crystal  symmetry  case  method  remark  result
Cl on O's site in amorphous In-Ga-Zn oxide (In:Ga:Zn = 10:1:1)  -  charge +1, as a chloride ion, with Cl bonded to In at 2.50 Å, In at 2.64 Å  DFT-r2SCAN  a learned potential made the glass  highest harmonic wavenumber of the defect's atoms, with the host held 255 cm-1; Bader charge of that Cl -0.64 e
gas-phase ligand exchange between WBr₅ and GeH₄ to form WHBr₄ and GeH₃Br  -  -  PW6B95-D3(BJ)//ωB97X-D3(BJ)  not checked against measurements; strong spin-orbit coupling is left out  activation enthalpy at 298 K (from separated reactants, doublet path) 54.7 kJ/mol
OH-terminated α-cristobalite SiO₂(101) with 4.9 OH nm⁻² as single silanols  -  reaction Y-O-H* + GaMe3 → Y-O-GaMe2* + CH4 (next cycle's ligand exchange; following O-H* + YCp3 → O-Y(C5H5)2* + CpH and then O-Y(C5H5)2* + H2O → O-Y(C5H5)(OH)* + CpH and then O-Y(C5H5)(OH)* + H2O → O-Y(OH)2* + CpH; the grafted Y is bonded to three O and one OH of the surface), 1.63 nm² supercell  r2SCAN+rVV10  this method missed its lab check on barriers; a surface group had already gained or lost an atom, unlike in the equation; the starting fragment isn't quite the equation's  activation barrier (from the adsorbed state) 1.38 eV; transition-state energy (relative to the separated reactants) -0.09 eV; reverse barrier (from the adsorbed products) 1.48 eV
4H-SiC(0001):H (1 ML H on the top Si layer) after substitution of 1.0 H nm⁻² by Br  -  0.98 nm² surface cell  HSE06//r2SCAN+rVV10  on the hexagonally stacked one of this polytype's two terraces; r2SCAN+rVV10 missed its lab check on level shifts  highest occupied level of the slab's upper half (relative to vacuum) -6.92 eV; lowest unoccupied level of the slab's upper half (relative to vacuum) -3.26 eV
the gas-phase oxidative addition Ir(Me-amd)(CO)2 + SiH2Cl2 → Ir(Me-amd)(SiH2Cl)Cl(CO)2  -  Me-amd: N,N'-dimethylacetamidinate  transition-state theory with Eckart tunneling on ωB97M-V//ωB97X-D3(BJ)  this method missed its lab check on rates; may be far slower at low pressure  log10 of the rate constant in cm³ molecule⁻¹ s⁻¹ (100 °C, high-pressure limit) -25.8; log10 of the rate constant in cm³ molecule⁻¹ s⁻¹ (200 °C, high-pressure limit) -23.7; log10 of the rate constant in cm³ molecule⁻¹ s⁻¹ (300 °C, high-pressure limit) -22.3; log10 of the rate constant in cm³ molecule⁻¹ s⁻¹ (400 °C, high-pressure limit) -21.3
amorphous In-Ga mixed oxide with a molar In-to-Ga ratio of 1:1  -  nearest metal to an H on metal at an O vacancy holding one H (charge +1)  r2SCAN ΔSCF  not checked against measurements; a learned potential made the glass; without the cell's charged background, about 0.2 eV higher per unit of positive charge; some sites aren't minima in HSE06; some sites include a lasting rearrangement of the glass  core-level In 3d binding-energy shift (relative to its element's mean in the defect-free film, mean over 7 sites where that is In) 0.22 eV; core-level In 3d binding-energy shift (relative to its element's mean in the defect-free film, lowest of 7 sites where that is In) -0.15 eV; core-level In 3d binding-energy shift (relative to its element's mean in the defect-free film, highest of 7 sites where that is In) 0.52 eV; core-level In 3d binding-energy shift (relative to its element's mean in the defect-free film, mean over the 3 sites where it's bonded to 4 O and 1 H) 0.32 eV; core-level In 3d binding-energy shift (relative to its element's mean in the defect-free film, mean over the 3 sites where it's bonded to 5 O and 1 H) 0.07 eV
sphalerite-structure AlN:(Sr,Ge) with 16.7 at.% Sr and 16.7 at.% Ge relative to all cations  -  relaxed lattice parameters and positions (zero stress), one Al₃₂Sr₈Ge₈N₄₈ SQS, no configurational averaging  DFT-r2SCAN  not checked against measurements  lattice constant a 4.571 Å
free-standing (101) slab of polar orthorhombic (Pca21) Hf₀.₅Zr₀.₅O₂ with 8 cation layers  -  polar c axis, alternating Hf/Zr planes, (1×2) surface cell, 1 O²⁻ added to the positive face and as many removed from the negative face per 74 Å²  PBEsol on r2SCAN+rVV10 geometries  not checked against measurements  surface energy (mean of both faces) 1.7 J/m2; energy relative to the bulk monoclinic (P21/c) phase 543.1 meV per cation; energy of the crystal that it was cut from relative to the bulk monoclinic (P21/c) phase 55.2 meV per cation; vacuum level at the polarization's positive face minus that at its negative face 0.62 eV
NiSi2  Fm-3m  fluorite-type structure, in tension along [111], other stresses relaxed  RPBE  -  true tensile stress (at 1% tensile strain) 1.70 GPa; true tensile stress (at 2.5% tensile strain) 4.24 GPa; true tensile stress (at 5% tensile strain) 7.65 GPa; true tensile stress (at 6.2% tensile strain) 8.20 GPa; true tensile stress (at 7.5% tensile strain) 8.95 GPa; true tensile stress (at 10% tensile strain) 11.8 GPa
La₂O₃ glass  -  reaction La-O + HCl → La-Cl + H-O of one molecule with one La-O bond, min. found across such bonds  rev-vdW-DF2 on r2SCAN+rVV10 geometries  the same calculation in r2SCAN+rVV10 missed its lab check on reaction energies; a learned potential made the glass; the search is unsure in glasses with a metal; the attacked bond doesn't fully break  reaction energy (from the free gas and the empty glass, negative if favourable) -2.57 eV
monoclinic hafnium oxide  P2₁/c, No. 14  S–Zr defect pair (SO–ZrHf), S = 1/2 center of charge +1 and roughly C1 symmetry, on the O site coordinated by 3 Hf at 2.08 Å on average  r2SCAN on HSE06 geometries  this charge is never the stable one  net spin on all the Hf atoms 0.00 electrons; net spin on all the O atoms 0.45 electrons; net spin on all the S atoms 0.53 electrons; net spin on all the Zr atoms 0.02 electrons
trigonal Al₃Pt₂  P-3m1, No. 164  unsupported Ø 0.44 nm nanowire with [0001] axial orientation, made, periodic Al₃Pt₂ cell of 5 atoms, current parallel to the wire, at 300 K  DFT-r2SCAN  not checked against measurements  ballistic conductance (Fermi level shifted by -0.2 eV) 1.92 G₀; ballistic conductance (Fermi level shifted by -0.1 eV) 1.19 G₀; ballistic conductance (Fermi level shifted by +0.1 eV) 1.01 G₀; ballistic conductance (Fermi level shifted by +0.2 eV) 1.36 G₀
rutile tin dioxide  P4₂/mnm, No. 136  Ga–Ga defect pair (GaSn–GaSn), charge -1, spin 1/2, about Cs symmetry, nucleus: Sn with 6 O at 2.05 to 2.09 Å, 3.76 Å from the atom with the most spin  PBEsol on HSE06 geometries  -  net spin on the atom (in its Voronoi cell) -0.001 electrons
amorphous In-Ga mixed oxide with a molar In-to-Ga ratio of 1:2  -  Ga atom (bonded to 4 O; 3.90 Å from the defect) at interstitial H (charge +1; as a hydroxyl; nearest metals Ga at 2.4 Å, In at 2.6 Å, Ga at 3.1 Å, Ga at 3.2 Å and In at 3.2 Å)  HSE06 on r2SCAN geometries  such values missed their lab check; a learned potential made the glass; includes a lasting rearrangement of the glass  quadrupole coupling C_Q of ⁷¹Ga -17.5 MHz
clean Si(100)-p(2×2) with buckled dimers  -  C atom (in C12H29N3Ta; bonded to 2 H, N and C; one of 4 alike) of reacted Ta(NtBu)(NEt2)3 (split into C12H29N3Ta (on Si) and C4H10N (on Si)), surface coverage 0.42 nm⁻²  PBEsol ΔSCF on r2SCAN+rVV10 geometries  not checked against measurements; other products may be lower  core-level C 1s binding-energy shift (relative to C bonded to 2 H, N and C in gaseous Ta(NtBu)(NEt2)3, a mean over 6 such atoms) 0.51 eV
cubic Mo (molybdenum)  Im-3m, No. 229  Zn impurity on the (110) surface, Zn embedded in the topmost layer at the base of the step, replacing one Mo, Zn–Zn spacing 8.1 Å along the step, steps running along [1-11] between 11.5 Å terraces on non-reconstructed vicinal (5 4 -1)  DFT-PBEsol  converged only to about 0.04 eV  change in the work function from the clean surface's 0.00 eV
zincblende Si₀.₅Ge₀.₅  -  B–vacancy defect pair (BGe–VSi), ordered alloy, total magnetic moment 0 μB for q = +1 and 1 μB for q = 0  DFT-r2SCAN  one charge would lose its carrier to a band; depends on the cell's size; such barriers missed their lab check, and real ones can be far lower  classical capture barrier from the configuration-coordinate curves (hole capture at charge 0) 0.03 eV
interstitial H in amorphous In-Si-O with an In/Si atomic ratio of 5/1  -  3 sites averaged, 2 In around the site  DFT-HSE06  a learned potential made the glass; not checked against measurements; in r2SCAN it would probably ionise first at some sites; a larger cell would probably lower r2SCAN's barrier at some sites  lowest single-hop barrier (charge -1, from H on metal to a hydroxyl) 1.15 eV
hexagonal ZrB₂ (zirconium diboride)  P6/mmm, No. 191  bound C–vacancy pair, with the vacancy on the B site,, carbon with 3 B in its first coordination shell  DFT-r2SCAN  -  vibrational energy ħω of C in the fixed host (lowest of three modes) 59 meV; vibrational energy ħω of C in the fixed host (middle of three modes) 68 meV; vibrational energy ħω of C in the fixed host (highest of three modes) 68 meV
α-alumina  R-3c, No. 167  La–O defect pair (La(Al)–Oᵢ), charge 0, C1 symmetry, local vibrational mode: the 2nd highest of 2, mainly a stretch of Al-O  HSE06 at r2SCAN's lattice  its lab check passed, but had no case like this; may lie within the host's longitudinal optical band  harmonic wavenumber 906 cm-1
reaction AlH3(N(CH3)3)* → AlH3* + N(CH3)3* on Al-terminated RuAl(100) precovered with 3.1 (Cp) per nm²  -  surface cell area 1.61 nm²  harmonic transition-state theory on optB88-vdW//rev-vdW-DF2  the same calculation in rev-vdW-DF2 missed its lab check on clean surfaces' barriers; no saddle, and the path may rise further; may be too fast, as any rise to the separated fragments isn't counted  log10 of the forward rate constant in s⁻¹ (200 °C) 6.3; log10 of the forward rate constant in s⁻¹ (300 °C) 7.7; log10 of the forward rate constant in s⁻¹ (400 °C) 8.7; log10 of the reaction probability per collision from the gas (300 °C, if the layer doesn't block it) -0.6
gas-phase conversion of Sn(CH₃)F₃ to SnF₄ via protonolysis by HF with release of CH₄  -  -  CCSD(T)//ωB97X-D3(BJ)  the same calculation in ωB97M-V missed its lab check on activation energies; its basis overbinds saddles with such heavy atoms, so the barrier is probably too low  activation enthalpy at 298 K (from separated reactants, singlet path) 125.1 kJ/mol
2H-molybdenum diselenide  -  Ba-for-Mo substitution (BaMo)  r2SCAN+rVV10  this charge state isn't settled  distance from the Ba atom to its nearest neighbour, Se (charge -3) 2.88 Å; displacement of the Ba atom from the lattice site (charge -3) 0.04 Å
melt-quenched amorphous InGaZnO₄ (quench rate 270 K/ps)  -  H atom (of a hydroxyl; nearest O at 0.974 and 2.35 Å; its O has Ga at 1.85 Å (which has 4 O), Zn at 2.00 Å (4 O)) at interstitial H (charge +1; as a hydroxyl; nearest metals Ga at 2.4 Å, Zn at 2.5 Å, Ga at 3.2 Å, Ga at 3.3 Å and In at 3.4 Å)  LAK on r2SCAN geometries  such values missed their lab check, which had only other elements; a learned potential made the glass  quadrupole coupling C_Q of ²H 0.273 MHz; field-gradient asymmetry η 0.05
P21/c Hf₀.₂₅Zr₀.₇₅O₂ with 6.25% of the cations replaced by Al, charge-balanced by O vacancies at 1.56% site concentration  -  relaxed lattice parameters and positions (zero stress), one Zr₂₃Hf₇Al₂O₆₃ SQS, no configurational averaging  DFT-HSE06  not checked against measurements  calculated band gap (counting any defect levels) 5.4 eV
aqueous cleavage of the Ti-N bond of Ti(NH2)3-NHTi(NH2)3 (a cluster model of a nitrogen-rich nitride of Ti) by HF2⁻  -  3 added explicit waters, c(etchant) = 1 mol/L, via initial addition of the new group to the metal  ωB97M-V/SMD//B3LYP-D4  this method missed its lab check; rough, as its top isn't a saddle; the metal has fewer neighbors than in many solids, so may react far more easily than its film; the metal may hold too few waters; ωB97M-V's barriers on metals are below measured ones; forms with a further bridge, which can be much lower, were left out  gas-phase electronic part of the Gibbs energy barrier at 25 °C 48.1 kJ/mol; continuum solvation part of the Gibbs energy barrier at 25 °C 12.2 kJ/mol; zero-point part of the Gibbs energy barrier at 25 °C -14.9 kJ/mol; thermal enthalpy part of the Gibbs energy barrier at 25 °C 1.9 kJ/mol; entropic (-TΔS) part of the Gibbs energy barrier at 25 °C -5.7 kJ/mol
entrance-channel complex of the gas-phase CoCl₂ + SiHCl₃ → Co(SiCl₃)Cl + HCl silylation  -  quartet electronic state  ωB97M-V//ωB97X-D3(BJ)  not checked against measurements  enthalpy at 298 K relative to the separated reactants -27.8 kJ/mol
GaN(1-100)–SiO₂ interface structure  -  N vacancy with added 2 H (charge +1; 0.3 Å into the amorphous SiO2 from the interface; nearest its centre are H at 1.5 Å, O at 1.5 Å and H at 2.1 Å) in a stack  PBEsol on HSE06 geometries  atoms' shifts narrowly missed their lab check; one small model of the interface; atoms move off their sites; a lower structure may be missing  initial-state O 1s binding-energy shift caused by the defect (one atom 1.5 Å from the defect's centre) 1.72 eV; initial-state Ga 2p binding-energy shift caused by the defect (one atom 2.3 Å from the defect's centre) 0.46 eV; initial-state Si 2p binding-energy shift caused by the defect (one atom 2.4 Å from the defect's centre) 0.24 eV; initial-state O 1s binding-energy shift caused by the defect (one atom 2.7 Å from the defect's centre) 0.56 eV; initial-state Ga 2p binding-energy shift caused by the defect (one atom 2.7 Å from the defect's centre) 0.13 eV; initial-state Ga 2p binding-energy shift caused by the defect (one atom 2.8 Å from the defect's centre, the lower in value of 2 sorts there) 0.29 eV
reaction Ni(Me-amd)2(g) + 4 Zn(C2H5)2(g) → Ni(s) + 4 Zn(g) + 10 C2H4(g) + 4 HCN(g) + 7 H2(g)  -  Me-amd: N,N'-dimethylacetamidinate  ωB97M-V with measured sublimation enthalpies  this method missed its lab check  reaction enthalpy at 298 K 13.42 eV
the reaction C2H2* → CHC* + H* on Al-terminated NiAl(100)  -  -  RPBE//rev-vdW-DF2  not checked against measurements  reaction energy (each species adsorbed separately) 0.64 eV
Al₂O₃/GaN(0001) with N_O near the interface  -  Al₂O₃/GaN interface #1 (Ga-polar, (0001)), 2.7 Å on the amorphous Al₂O₃ side, bonded to 3 Al  HISS  one site in one model; the same calculation in HSE06 missed its lab check  transition level above valence band of GaN (0/-1) 1.99 eV
β-gallium oxide  -  C–vacancy defect pair (CO–VO), O sites with 3 Ga ligands, mean bond length 1.91 Å, and 4 Ga ligands, mean bond length 2.01 Å, net spin moment 0 μB when the charge is +2 and 1 μB when it is +1, metastable geometry at charge +2  HISS  one charge is never the lowest (negative U); such values missed their lab check  relaxation energy (charge +2, from the geometry of charge +1) 1.02 eV; Huang Rhys factor (charge +2, from the geometry of charge +1) 22; effective phonon energy (charge +2, along the +2/+1 configuration coordinate) 40 meV; relaxation energy (charge +1, from the geometry of charge +2) 1.03 eV; Huang Rhys factor (charge +1, from the geometry of charge +2) 22; effective phonon energy (charge +1, along the +2/+1 configuration coordinate) 40 meV